Computed values

Formula; Theory; Nb Hirshfeld charge (first product) [e]; Length of the new carbon–hydrogen bond in the second reaction product [Å]; Mayer bond order of the new C-H bond in the second product; Hirshfeld charge on C in the second product [e]
the gas-phase abstraction Nb((CH3)3CN)(N(CH3)2)3 + CH3 → Nb(CH3C(CH2)(CH3)N)(N(CH3)2)3 + CH4; ωB97X-D3(BJ); 0.78; 1.10; 1.00; -0.17